First-principles data

crystal & case & theory & remark & site-projected s spin magnetisation (PAW sphere) [electrons] & n$_{p}$↑ − n$_{p}$↓ within the atomic PAW sphere [electrons] \\
\hline
amorphous InGaZnO$_{4}$ with a low mass density of 4.75 g cm⁻³ & O atom (neighbours Zn at 1.95 Å (which has 4 O), In at 2.09 Å (5 O), In at 2.09 Å (3 O); 3.78 Å from the defect) at an O vacancy holding one H (charge 0; as H on metal; the missing O was bonded to 2 In and 1 Ga; nearest metals Ga at 1.7 Å, In at 1.9 Å, Ga at 3.3 Å, In at 3.4 Å and Zn at 3.7 Å) & r²SCAN & a learned potential made the glass; this form is never the stable one in HSE06 & 0.009 & 0.053 \\